phonons alone in r2SCAN, at 300 K run on hexagonal ScMoC2 (space group P63/mmc), spin-orbit: if heavy finished: phonon contribution to the electrical resistivity at 300 K at the r2SCAN level, with any spin-orbit coupling (SOC) correction included = 114.12 μΩ·cm, electron mean free path λ at 300 K (r2SCAN, with any SOC correction) = 1.2 nm
the Boltzmann equation for a metal (on r2SCAN's electron-phonon coupling, with PBEsol's spin-orbit correction) run on hexagonal PtTe (space group P63mc), spin-orbit: if heavy finished: phonon contribution to the electrical resistivity at 300 K at the r2SCAN level, with any spin-orbit coupling (SOC) correction included = 28.42 μΩ·cm, ρph(300 K) along the most conductive axis = 19.94 μΩ·cm, resistivity anisotropy ρ_max/ρ_min = 9.50, electron mean free path λ at 300 K (r2SCAN, with any SOC correction) = 5.8 nm, τ_Drude (300 K, r2SCAN, SOC-corrected where applicable) = 10.0 fs, electrical resistivity of a square nanowire 8 nm wide at 300 K (r2SCAN, with any SOC correction) = 29.2 μΩ·cm